At the HSE06 level, the N-N pair (N_O–N_O) in rutile SnO2 (charge 0, spin 1, about C2h symmetry, nucleus: Sn with 5 O at 2.04 to 2.08 Å and 1 N at 2.11 Å, 2.11 Å from the atom with the most spin, mean of 4 alike) (remark: the isotropic part lacks core polarization) shows a principal ¹¹⁹Sn hyperfine value (smallest in size) of 171 MHz, a principal ¹¹⁹Sn hyperfine value (middle in size) of 171 MHz and a principal ¹¹⁹Sn hyperfine value (largest in size) of 186 MHz.